FrCuNiF6 (Imma) / r2SCAN+U / V_zz(Ni) -1.85 ×10²¹ V/m² / Ni-site field-gradient asymmetry parameter 0.42 / Ni quadrupolar coupling constant C_Q (absolute value) 7.25 MHz / highest nuclear quadrupole resonance frequency of nickel 3.73 MHz
Tl3AgF6 (C2/m) / r²SCAN / theoretical E_g (direct) 2.22 eV / theoretical band gap with SOC 2.19 eV
Al2NaKBr8 (R-3, rhombohedral) / r2SCAN+rVV10 / formation energy per atom -1.51 eV/atom
CoHgBr4 (P-42c, tetragonal) / r2SCAN+U+rVV10 / CBM effective mass 0.31 m0
CrO(AsO4) (P21/c) / r2SCAN+U+rVV10 / net magnetization 0.14 μ_B/atom
Au2KAsS4 (I222, orthorhombic) / HSE / theoretical energy band gap 1.68 eV
C14H12F2MgO6 (P2_1/c, monoclinic) / r2SCAN+rVV10 / hydrogen 1s occupation number per atom 0.6 / mean energy of the filled hydrogen 1s states measured from the valence band edge -5.72 eV / carbon 2p occupation number per atom 2.6 / mean energy of the filled carbon 2p states measured from the valence band edge -4.40 eV / oxygen 2p occupation number per atom 4.9 / mean energy of the filled oxygen 2p states measured from the valence band edge -3.39 eV
Am2YO6 (Immm, orthorhombic) / r²SCAN / Im ε_inter at ħω = 0.5 eV 28 / Im ε_inter at ħω = 0.75 eV 9.7 / Im ε_inter at ħω = 1 eV 4.6 / Im ε_inter at ħω = 1.25 eV 5.1 / Im ε_inter at ħω = 1.5 eV 4.6 / Im ε_inter at ħω = 2 eV 2.8
VAlMgO4 (Imma, orthorhombic) / HSE / theoretical energy band gap 3.00 eV
Nb4SnSe8 (C2/m, monoclinic) / r2SCAN+rVV10 / volume per atom 22.5 A^3/atom
SrHgF4 (P4/mmm) / r2SCAN shifted to the HSE06 gap / refractive index for 589 nm light polarised normal to the c axis 1.63 / refractive index along the c axis at 589 nm 1.62
SnMg8 (I4/mmm, tetragonal) / r²SCAN / Mg–Mg nearest-neighbor distance 3.16 angstrom / NN Mg–Sn separation 3.16 angstrom
SrNaAs (P-62m, hexagonal) / r2SCAN+rVV10 / single-crystal elastic constant C11 72.7 GPa / single-crystal elastic constant C12 18.3 GPa / single-crystal elastic constant C13 20.2 GPa / single-crystal elastic constant C33 87.0 GPa / single-crystal elastic constant C44 32.8 GPa
Pt4SrSi4 (I422, tetragonal) / r²SCAN / Sr 4d projected DOS at the Fermi level (states/eV per Sr atom) 0.24 / Pt 5d projected DOS at the Fermi level (states/eV per Pt atom) 0.067 / Si 3p projected DOS at the Fermi level (states/eV per Si atom) 0.093
NpAuBi2O8 (P-1, triclinic) / r²SCAN / ΔE_hull 50 meV per atom / cohesive energy of the solid 4.49 eV/atom / density ρ 9.11 g/cm³ / formation enthalpy with spin-orbit coupling -1.525 eV/atom
Cs3NaTh2Te6 (C2/m) / r2SCAN+rVV10 / average partial charge on cesium by Bader partitioning 0.76 e / average partial charge on sodium by Bader partitioning 0.86 e / average partial charge on thorium by Bader partitioning 2.06 e / average partial charge on tellurium by Bader partitioning -1.21 e
Sc2OSe2 (C2/m) / r²SCAN / single-crystal elastic constant C11 123 GPa / single-crystal elastic constant C12 38.9 GPa / single-crystal elastic constant C13 33.3 GPa / single-crystal elastic constant C22 185 GPa / single-crystal elastic constant C23 37.3 GPa / single-crystal elastic constant C33 100 GPa
BiHf2P (P6_3/mmc, hexagonal) / r²SCAN / V_zz(Hf) -3.83 ×10²¹ V/m² / Hf-site field-gradient asymmetry parameter 0.00 / Hf quadrupolar coupling constant C_Q (absolute value) 312 MHz / highest nuclear quadrupole resonance frequency of hafnium 66.9 MHz / V_zz(Bi) -11.5 ×10²¹ V/m² / Bi-site field-gradient asymmetry parameter 0.00
SnCs2SeS2 (C2/m, monoclinic) / r2SCAN+rVV10 / NN Sn–S separation 2.34 angstrom / NN Sn–Se separation 2.46 angstrom / NN Cs–S separation 3.38 angstrom
C16H14CaN2O4 (C2/c, monoclinic) / r2SCAN+rVV10 / carbon 2p occupation number per atom 2.7 / mean energy of the filled carbon 2p states measured from the valence band edge -4.93 eV / oxygen 2p occupation number per atom 4.8 / mean energy of the filled oxygen 2p states measured from the valence band edge -2.68 eV / nitrogen 2p occupation number per atom 3.6 / mean energy of the filled nitrogen 2p states measured from the valence band edge -3.76 eV
LaH2I (R-3m) / r2SCAN+rVV10 / CBM effective mass 2.00 m0
GaRhHf (P-62m, hexagonal) / r²SCAN / shear modulus of elasticity 46.1 GPa / modulus of elasticity 126 GPa / transverse contraction ratio 0.37 / density ρ 11.8 g/cm³ / B 150 GPa / elastic anisotropy (universal index) 4.6
La4O4S3 (Amm2) / r²SCAN / average partial charge on lanthanum by Bader partitioning 2.07 e / average partial charge on oxygen by Bader partitioning -1.35 e / average partial charge on sulfur by Bader partitioning -0.95 e
C4H2O4N2 (P21/c) / r2SCAN+rVV10 shifted to the HSE06 gap / n at 589 nm along the indicatrix axis 13° from the crystallographic c axis 1.59 / refractive index at 589 nm for light polarized along b 1.82 / refractive index at 589 nm for light polarized at 21° to a 2.04